Calculated properties

With r2SCAN+rVV10, we obtain for Mo(NMe2)4 adsorbed on bare Cu(111) (adsorbed as the whole molecule, 0.67 per square nanometre) a length of the shortest adsorbate-to-surface Mo-Cu bond of 2.71 Å, a length of the shortest adsorbate-to-surface N-Cu bond of 2.05 Å, a largest change in d(Mo–N) from the free to the adsorbed molecule of 0.254 Å, a largest change in d(C–N) from the free to the adsorbed molecule of 0.014 Å and a largest change in d(C–H) from the free to the adsorbed molecule of -0.012 Å.